At the rev-vdW-DF2//r2SCAN+rVV10 level, diamond(111), with one H on each top C atom, after adsorbing 1.1 O per nm² (0.88 nm² slab cell) (remark: r2SCAN+rVV10 missed its lab check on level shifts) shows a ΔV_vac relative to the unmodified surface, referenced to the bulk-like potential in the slab interior of 0.12 eV.
At the RPBE//r2SCAN+rVV10 level, Si(100)-(2×1) passivated with one H per dimer atom (two per dimer) at an adsorbed HF coverage of 2.5 per nm² (1.18 nm² slab cell) (remark: a rebuilt layer, which a real surface needn't reach; r2SCAN+rVV10 missed its lab check on level shifts) shows a ΔV_vac relative to the unmodified surface, referenced to the bulk-like potential in the slab interior of 0.37 eV.
At the HSE06//r2SCAN+rVV10 level, initially adsorbate-free hexagonal La2O3(0001) bearing 3.3 adsorbed HBr per nm² (1.20 nm² slab cell) (remark: a rebuilt layer, which a real surface needn't reach) shows a ΔV_vac relative to the unmodified surface, referenced to the bulk-like potential in the slab interior of 0.83 eV.
At the HSE06//r2SCAN+rVV10 level, GaN(0001) with a 3:4 F:top-layer Ga ratio, after substitution of 5.7 N nm⁻² by 3 F apiece (1.05 nm² slab cell) (remark: a rebuilt layer, which a real surface needn't reach; the polar slab has an unscreened field) shows a ΔV_vac relative to the unmodified surface, referenced to the bulk-like potential in the slab interior of 0.81 eV.